First-principles data

compound, symmetry, case, method, remark, result
RaAg2SnS4(0 1 0) slab, "I222, No. 23", d_slab = 14.5 Å, HSE12s, -, calculated direct band gap 2.187 eV
Ge4SSe3, "P21, No. 4", "Sb_Ge (site 4 of 4), site fraction 1/16", optB86b-vdW, doubtful: it includes the strain energy of another functional's geometry, substitution energy E_sub 0.74 eV
thortveitite-type manganese pyroarsenate(1 1 0) slab, -, d_slab = 15.7 Å, r²SCAN+rVV10, not the ground state, ionization potential (IP) 5.48 eV
Pt5NiGe3, Amm2, "(010) surface, 5.8 Å film", HISS, doubtful: it includes the strain energy of another functional's geometry, surface formation energy 1.50 J/m²
Ge2Si5C, "P3m1, No. 156", "Ga_Si (site 3 of 5), 20% Ga substitution", GFN1-xTB (tight binding), -, average DOS within approximately ±0.4 eV of the Fermi level 0.267 states/eV per atom
trigonal potassium hexahydridosilicate(11-20) slab, -, d_slab = 5.3 Å, PET-OMAD-S (machine-learned potential), -, surface formation energy 0.38 J/m²
Sr2Au4InSn3, "P-4m2, No. 115", "Al_In, site fraction 1/4", HSE12, -, average DOS within approximately ±0.4 eV of the Fermi level 0.318 states/eV per atom
tellurium dioxide, "C2/c, No. 15", "Sc_Te, site fraction 1/8", r²SCAN+rVV10, -, substitution energy E_sub -4.50 eV